Computed values

## Si4O5N2/Si(001), added F atom (bonded to 1 Si at 1.70 Å; 0.9 Å into the Si from the interface) at a regular Si-Si bond with added F (charge -1; 1.0 Å into the Si from the interface) in a stack
HSE06 hybrid DFT results
remark: one small model of the interface; atoms move off their sites; a bond of the stack has broken
ground-state intrinsic atomic orbital charge q_IAO of F: -0.61 e